Simulation summary

According to GGA-PBE, Al$_{5}$Cu$_{3}$ [Pmm2, #25] (ε_[001] = -2.25%, uniaxial) has a density of states within about 0.2 eV of the Fermi level of 0.337 states/eV per atom and a uniaxial stress, positive in tension of -1.711 GPa.
At the GGA-PBEsol level, CdP$_{4}$ [P2$_{1}$/c, #14] (+2.25% strain along [001], no Poisson relaxation) shows a mean distance to the nearest neighbour of 2.280 Å, a shortest distance from P to its first shell of neighbours of 2.192 Å and a longest distance from P to its first shell of neighbours of 2.287 Å.